r2SCAN meta-GGA run on magnesium platinum germanide Mg2PtGe2 in C2/m, No. 12 finished: mean Bader basin volume (Mg) = 6.4 Å³, mean Bader basin volume (Pt) = 28.9 Å³, mean Bader basin volume (Ge) = 24.6 Å³
r2SCAN meta-GGA run on AgIn12Bi3 intermetallic in P4/mmm, No. 123 finished: width of hyperbolic range = 0.00 eV, mean interband ε2 from 800 to 2500 nm = 79
r2SCAN meta-GGA run on CaGe2O5 in Pbam, No. 55 finished: hole mass (along c) = 4.3 m_e, hole mass (along b) = 5.1 m_e, hole mass (along a) = 24 m_e
r2SCAN+rVV10 run on Cm2SnI2 in P-3m1, No. 164 finished: electron mass (in the ab plane) = 0.27 m_e, electron mass (along c) = 1.1 m_e
r2SCAN+rVV10 run on nickel cobalt telluride NiCoTe4 in P2/m, No. 10 finished: states at the Fermi level = 0.35 per eV per atom
r2SCAN meta-GGA run on strontium erbium gallium sulfide Sr2ErGaS5 in Cmc21, No. 36 finished: formation energy = -2.03 eV per atom
r2SCAN+rVV10 run on rubidium indium iodide Rb5InI6 in C2/m, No. 12 finished: distance to the next valence band = 0.92 eV
r2SCAN shifted to the HSE06 gap run on cesium americium fluoride Cs4AmF10 in C2/m, No. 12 finished: refractive index at 589 nm (at 22° from a) = 1.60, refractive index at 589 nm (at 21° from c) = 1.60, refractive index at 589 nm (along b) = 1.68
r2SCAN meta-GGA run on Rh3Ir7 intermetallic in C2/m, No. 12 finished: states at the Fermi level = 0.96 per eV per atom
r2SCAN meta-GGA run on Y2NiCu2 intermetallic in C2/m, No. 12 finished: reflectance (450 nm) = 55 %, reflectance (550 nm) = 58 %, reflectance (633 nm) = 60 %, reflectance (650 nm) = 61 %
r2SCAN meta-GGA run on SrLaIn2 in P21/m finished: resistivity times mean free path along worst axis = 104 ×10⁻¹⁶ Ω m²
r2SCAN+rVV10 run on rubidium sodium protactinium sulfide RbNaPaS3 in P21/m, No. 11 finished: magnetisation = 0.072 T